With DFT (PBEsol), we obtain for the point defect Va_Co^{×} in Co1 Mg1 Ru1 V1 (F-43m, #216) (supercell of 32 atoms) (remark: doubtful: the average over energy may be far from the value at the Fermi level itself, and can even change the other way) a density of states within about 0.4 eV of the Fermi energy of 0.574 states/eV per atom.
Calculations on the point defect Ru_Ir in Co4 Ir2 Ta1 Ti1 (P4mm, #99) (site fraction 1/8) with DFT (PBEsol) yield a density of states within about 0.4 eV of the Fermi energy of 1.062 states/eV per atom.
Calculations on D019 WIr3 with DFT (LDA) yield a density of states within about 0.4 eV of the Fermi energy of 0.577 states/eV per atom.
Calculations on Al1 As3 In4 Sb2 (R3m, #160) with r2SCAN+D3(BJ) yield a density of states within about 0.4 eV of the Fermi energy of 0.042 states/eV per atom.
With optB88-vdW, we obtain for the point defect v_Rh^{×} in B1 Mg1 Pt1 Rh2 (P4/mmm, #123) (supercell of 30 atoms) a density of states within about 0.4 eV of the Fermi energy of 0.630 states/eV per atom.
Calculations on Ni1 Sn2 (Pnma, #62) with hybrid DFT (HSE06) yield a density of states within about 0.4 eV of the Fermi energy of 0.396 states/eV per atom.
Calculations on the point defect Sn_Sb in Sb2 Sc1 Y1 (R-3m, #166) (site fraction 1/14) with hybrid DFT (HSE06) yield a density of states within about 0.4 eV of the Fermi energy of 0.155 states/eV per atom.
With MS-B86bl, we obtain for Br5 Cl1 Cs2 Ir1 (I4mm, #107) a density of states within about 0.4 eV of the Fermi energy of 0.628 states/eV per atom, a spin polarization near EF of -41.48 % and a maximum site-projected spin moment of 0.617 μB.
Calculations on Hf1 N2 V2 W1 (P4mm, #99) with rSCAN yield a density of states within about 0.4 eV of the Fermi energy of 0.521 states/eV per atom.
With r2SCAN+SOC, we obtain for vanadium replacing Mo (14-fold site) in Mo3 Ta2 (I4/mmm, #139) (site fraction 1/15) a density of states within about 0.4 eV of the Fermi energy of 0.618 states/eV per atom.
With DFT (PBEsol), we obtain for the point defect v_Ge^{×} in Co1 Ge1 Y1 (P4/nmm, #129) (supercell of 24 atoms) a density of states within about 0.4 eV of the Fermi energy of 0.843 states/eV per atom.
Calculations on the point defect Zn_Cu^{×} in Cu1 Ru2 Zn9 (P4/mmm, #123) (supercell of 48 atoms) with DFT (PBEsol) yield a density of states within about 0.4 eV of the Fermi energy of 0.406 states/eV per atom.
Calculations on the point defect v_Al^{×} (site 1 of 9) in Al9 Cu1 Ni1 Pt4 (Cm, #8) (supercell of 45 atoms) with vdW-DF2 yield a density of states within about 0.4 eV of the Fermi energy of 0.451 states/eV per atom.
Calculations on the point defect O_i^{×} in Co1 O3 Pd1 (R-3, #148) (supercell of 40 atoms) with hybrid DFT (HSE06) (remark: doubtful: a missing or small moment may come from starting with too little spin, or none) yield a density of states within about 0.4 eV of the Fermi energy of 0.448 states/eV per atom.
Calculations on the point defect v_Ru^{×} (next to 4 Nb and 4 Ti) in Nb2 Ru6 Ta1 Ti3 (P-3m1, #164) (supercell of 36 atoms) with hybrid DFT (HSE06) yield a density of states within about 0.4 eV of the Fermi energy of 0.436 states/eV per atom.
Calculations on the point defect Hf_Ta (15-fold site) in Al1 C1 Ta3 (Cmcm, #63) (with 8.33% hafnium) with DFT (r2SCAN) yield a density of states within about 0.4 eV of the Fermi energy of 0.376 states/eV per atom.